Computed values

| Crystal | Space group | Case | Functional | Vacuum work function [eV] |
|---|---|---|---|---|
| CeAl<sub>2</sub>Ge<sub>2</sub> (cerium aluminum germanide) | P-3m1 | (11-20) slab, film thickness 6.4 Å | optB86b-vdW+SOC | 3.82 |
| ScTiSi | P4/nmm | (001) surface, 7.2 Å film | optPBE-vdW | 3.32 |
| beta-LiSn | - | (001) slab, film thickness 4.3 Å | HSE | 4.05 |
| Sc<sub>2</sub>Ir<sub>6</sub>B (scandium iridium boride) | Fm-3m | (111) slab, film thickness 13.8 Å | GGA-PBEsol | 5.21 |
| Ti<sub>3</sub>Zn<sub>2</sub>N (titanium zinc nitride) | P4<sub>1</sub>32 | (001) slab, film thickness 10.1 Å | vdW-DF3-opt2 | 3.99 |
| CrIr<sub>5</sub> intermetallic | Cmmm | (010) slab, film thickness 5.7 Å | HSE | 5.31 |
| BaCa6 | R-3 | (10-10) surface, 9.5 Å film | r²SCAN | 2.71 |
| Hf<sub>3</sub>ZrN<sub>3</sub> (hafnium zirconium nitride) | R3m | (11-20) slab, film thickness 4.8 Å | HSE | 3.37 |